DFT results

r2SCAN predicts that ScAl(BO3)2 (R-3) has a mass per unit volume of 3.53 g/cc, a decomposition energy (negative if stable) of 2 meV/atom and a cohesive energy Ec of 6.82 eV/atom.
r2SCAN gives Ti5GaSb2 (I4/mcm) a mass per unit volume of 6.51 g/cc, a decomposition energy (negative if stable) of -43 meV/atom, a cohesive energy Ec of 4.54 eV/atom and a N(EF) of 0.65 per eV per atom.
r2SCAN predicts that NiMnSe2 (R3m) has a mass per unit volume of 5.15 g/cc, a cohesive energy Ec of 3.78 eV/atom and a N(EF) of 0.462 per eV per atom.
As measured, CuCl2 (C2/m) has a density of 3.386 g/cm³ (anhydrous) and a cohesive energy of 2.85 eV per atom (heats of formation). r2SCAN+rVV10 gives tolbachite (CuCl2) a mass per unit volume of 3.51 g/cc, a decomposition energy (negative if stable) of -157 meV/atom and a cohesive energy Ec of 3.06 eV/atom.
r2SCAN predicts that MnNiGe (P4/nmm) has a mass per unit volume of 7.66 g/cc, a cohesive energy Ec of 4.21 eV/atom and a N(EF) of 0.28 per eV per atom.
r2SCAN+rVV10 predicts that CrH(NH2)2 (Cmcm) has a mass per unit volume of 1.92 g/cc, a decomposition energy (negative if stable) of 46 meV/atom and a cohesive energy Ec of 3.50 eV/atom.
PBE predicts that Sc2MgSi2 (P4/mbm) has a mass per unit volume of 3.03 g/cc, a cohesive energy Ec of 4.44 eV/atom and a N(EF) of 0.36 per eV per atom.
r2SCAN+rVV10 gives VTcCl6 (P31m) a mass per unit volume of 3.18 g/cc, a decomposition energy (negative if stable) of -38 meV/atom and a cohesive energy Ec of 3.81 eV/atom.